First-principles data

Q: What does r2SCAN give for tetragonal GaAl<sub>4</sub>P<sub>5</sub> (space group I-4) (-0.8% equibiaxial strain in (001))?
A: The E(ε) − E(0) is 1.203 meV atom⁻¹ and the direction-averaged in-plane stress σ<sub>ip</sub> (positive for tension) is -1.165 GPa.

Task: estimate the r2SCAN result for trigonal In<sub>4</sub>N<sub>3</sub>As (space group P3m1) (-3.6% [0001] uniaxial strain, lateral dimensions fixed).
Answer: E(ε) − E(0) 13.73 meV atom⁻¹ and applied uniaxial stress (σ > 0 for tension) -6.861 GPa

Task: estimate the PBEsol result for rhombohedral SrAg<sub>2</sub>PbCl<sub>6</sub> (space group R-3) (uniaxial strain ε = +1.5% along [1-100]).
Answer: E(ε) − E(0) 0.316 meV atom⁻¹ and applied uniaxial stress (σ > 0 for tension) 0.236 GPa

Q: What does r2SCAN give for orthorhombic InAl<sub>3</sub>P<sub>2</sub>As<sub>2</sub> (space group Amm2) (uniaxial strain ε = +3.6% along [100])?
A: The E(ε) − E(0) is 10.05 meV atom⁻¹ and the applied uniaxial stress (σ > 0 for tension) is 3.862 GPa.

Task: estimate the vdW-DF3-opt1 result for rhombohedral SrMgS<sub>2</sub>O<sub>8</sub> (space group R-3) (+1.5% equibiaxial strain in (0001)).
Answer: E(ε) − E(0) 2.017 meV atom⁻¹ and direction-averaged in-plane stress σ<sub>ip</sub> (positive for tension) 1.998 GPa

Task: estimate the PBEsol result for trigonal MgLaCuP<sub>2</sub> (space group P3m1) (-1.6% equibiaxial strain in (11-20)).
Answer: E(ε) − E(0) 5.369 meV atom⁻¹ and direction-averaged in-plane stress σ<sub>ip</sub> (positive for tension) -2.746 GPa

Q: What does PET-OMat-S (machine-learned potential) give for tetragonal bismuth oxyselenide (space group I4/mmm) (uniaxial strain ε = -0.5% along [100])?
A: The E(ε) − E(0) is 0.211 meV atom⁻¹ and the applied uniaxial stress (σ > 0 for tension) is -0.644 GPa.

Task: estimate the r2SCAN+D3(BJ) result for ZnCdAt4 (space group P2221) (+3.6% shear strain between [010] and [001]).
Answer: E(ε) − E(0) 1.820 meV atom⁻¹ and shearing stress 0.388 GPa

Q: What does r2SCAN give for CsCuS (space group Cmcm) (+2.4% uniaxial strain along [010])?
A: The E(ε) − E(0) is 1.438 meV atom⁻¹ and the applied uniaxial stress (σ > 0 for tension) is 0.560 GPa.

Task: estimate the SevenNet-l3i5 (machine-learned potential) result for tetragonal Cd<sub>5</sub>S<sub>3</sub>Se<sub>2</sub> (space group I-4m2) (+2% [001] uniaxial strain, lateral dimensions fixed).
Answer: E(ε) − E(0) 2.071 meV atom⁻¹ and applied uniaxial stress (σ > 0 for tension) 1.196 GPa

Q: What does MACE-MPA-0 (machine-learned potential) give for MnTiF6 (space group Fm-3m) (-2% uniaxial strain along [111])?
A: The E(ε) − E(0) is 0.781 meV atom⁻¹ and the applied uniaxial stress (σ > 0 for tension) is -0.767 GPa.

Q: What does revTPSS give for orthorhombic Li<sub>2</sub>TaNbO<sub>6</sub> (space group Amm2) (+1% equibiaxial strain in (001))?
A: The E(ε) − E(0) is 1.093 meV atom⁻¹ and the direction-averaged in-plane stress σ<sub>ip</sub> (positive for tension) is 1.352 GPa.